When La5CS4 [I4/m] is calculated with r2SCAN, the calculated band gap is 0.00 eV.